First-principles data

## trigonal CaMn(PO4)2 (space group P-3)
r2SCAN+U and HSE06 results
wavenumber of the most intense infrared band: 948 cm-1
band strength A of the most intense IR absorption: 6802 km/mol
total IR intensity: 12833 km/mol
maximum polar-mode LO frequency ωLO: 1189 cm-1

## Ag3PO4 (space group Pmn21)
r2SCAN results
wavenumber of the most intense infrared band: 941 cm-1
band strength A of the most intense IR absorption: 1050 km/mol
total IR intensity: 4193 km/mol
maximum polar-mode LO frequency ωLO: 1049 cm-1

## tetragonal scheelite bismuth vanadate
r2SCAN results
wavenumber of the most intense infrared band: 704 cm-1
band strength A of the most intense IR absorption: 5227 km/mol
total IR intensity: 9473 km/mol
maximum polar-mode LO frequency ωLO: 887 cm-1

## orthorhombic Li2PdP2O7 (space group Imma)
r2SCAN results
wavenumber of the most intense infrared band: 993 cm-1
band strength A of the most intense IR absorption: 1518 km/mol
total IR intensity: 7014 km/mol
maximum polar-mode LO frequency ωLO: 1236 cm-1

## rhombohedral Ba3Er4O9 (space group R32)
r2SCAN results
wavenumber of the most intense infrared band: 249 cm-1
band strength A of the most intense IR absorption: 3283 km/mol
total IR intensity: 12370 km/mol
maximum polar-mode LO frequency ωLO: 686 cm-1

## monoclinic Al9Si2O16(BO3) (space group Cm)
r2SCAN results
wavenumber of the most intense infrared band: 758 cm-1
band strength A of the most intense IR absorption: 2050 km/mol
total IR intensity: 24162 km/mol
maximum polar-mode LO frequency ωLO: 1391 cm-1

## cubic Al4SbAs3 (space group P-43m)
r2SCAN+rVV10 and r2SCAN results
wavenumber of the most intense infrared band: 347 cm-1
band strength A of the most intense IR absorption: 2408 km/mol
total IR intensity: 2566 km/mol
maximum polar-mode LO frequency ωLO: 381 cm-1

## orthorhombic Zr6O11 (space group Pmm2)
r2SCAN results
wavenumber of the most intense infrared band: 350 cm-1
band strength A of the most intense IR absorption: 5200 km/mol
total IR intensity: 23510 km/mol
maximum polar-mode LO frequency ωLO: 709 cm-1

## stannite-type Cu2FeGeSe4
r2SCAN and PBEsol+U results
wavenumber of the most intense infrared band: 246 cm-1
band strength A of the most intense IR absorption: 288 km/mol
total IR intensity: 716 km/mol

## monoclinic C4H14Cl2NO8Sm (space group P2_1)
r2SCAN+rVV10 and r2SCAN results
wavenumber of the most intense infrared band: 3548 cm-1
band strength A of the most intense IR absorption: 2440 km/mol
total IR intensity: 23008 km/mol
maximum polar-mode LO frequency ωLO: 3597 cm-1

## monoclinic BaAg2RuF8 (space group P2/m)
r2SCAN and HSE06 results
wavenumber of the most intense infrared band: 571 cm-1
band strength A of the most intense IR absorption: 764 km/mol
total IR intensity: 2898 km/mol
maximum polar-mode LO frequency ωLO: 637 cm-1

## Cd3TeS2 (space group Fdd2)
r2SCAN+rVV10 and r2SCAN results
wavenumber of the most intense infrared band: 238 cm-1
band strength A of the most intense IR absorption: 350 km/mol
total IR intensity: 1534 km/mol
maximum polar-mode LO frequency ωLO: 294 cm-1

## triclinic CuSiF6 (copper(II) hexafluorosilicate) (space group P-1)
r2SCAN and HSE06 results
wavenumber of the most intense infrared band: 641 cm-1
band strength A of the most intense IR absorption: 806 km/mol
total IR intensity: 2977 km/mol
maximum polar-mode LO frequency ωLO: 910 cm-1

## monoclinic BaYAgS3 (space group P2_1/m)
r2SCAN+rVV10 and r2SCAN results
wavenumber of the most intense infrared band: 181 cm-1
band strength A of the most intense IR absorption: 669 km/mol
total IR intensity: 2288 km/mol
maximum polar-mode LO frequency ωLO: 309 cm-1

## BaP2O6 (space group P21/c)
r2SCAN results
wavenumber of the most intense infrared band: 1023 cm-1
band strength A of the most intense IR absorption: 895 km/mol
total IR intensity: 6195 km/mol
maximum polar-mode LO frequency ωLO: 1311 cm-1

## rhombohedral La6RhO12 (space group R-3)
r2SCAN and HSE06 results
wavenumber of the most intense infrared band: 317 cm-1
band strength A of the most intense IR absorption: 6601 km/mol
total IR intensity: 23461 km/mol
maximum polar-mode LO frequency ωLO: 614 cm-1